Calculated properties

Task: estimate the HSE06 ΔSCF on r²SCAN+rVV10 geometries result for a surface N atom (bonded to 2 Si, and to In of the adsorbate; 1.4 Å below the adsorbate-free surface's top heavy atom) beside the adsorbed product of the step N-H* + InMe3 → N-InMe2* + CH4 on NH2- and NH-covered beta-phase Si3N4(0001) (6.0 and 6.0 per nm², respectively) (surface coverage 0.67 nm⁻²) (remark: its lab check passed, but had no case like this; the product may have lower forms).
Answer: N 1s core-electron binding energy (CEBE) from the adsorbate-free substrate's vacuum level on a scale anchored to one measured line 399.71 eV and ΔEB(N 1s) relative to the substrate line -0.73 eV